Simulation summary

r2SCAN+rVV10 predicts that an isolated Cu adatom on Cu(111) with in-surface Ag at a concentration of 1/4 ML (remark: this method missed its lab check on metal adatoms; the added element's arrangement is assumed) has an adsorption energy from the free atom (negative if bound) of -3.348 eV.
DFT-PBEsol gives an isolated Mo adatom on Mo(110) with in-surface Si at a concentration of 1/4 ML (remark: the same calculation in r2SCAN+rVV10 missed its lab check on metal adatoms; the added element's arrangement is assumed) an adsorption energy from the free atom (negative if bound) of -5.543 eV.
rev-vdW-DF2 gives a single Mo adatom on Ru(0001), with a full layer of H in fcc hollows (remark: the same calculation in r2SCAN+rVV10 missed its lab check on metal adatoms; the adatom is metastable, as it's lower once it enters or rearranges the surface) an adsorption energy from the free atom (negative if bound) of -3.616 eV.
RPBE gives an isolated Ir adatom on Ta(100) (remark: the same calculation in r2SCAN+rVV10 missed its lab check on metal adatoms) an adsorption energy from the free atom (negative if bound) of -8.188 eV.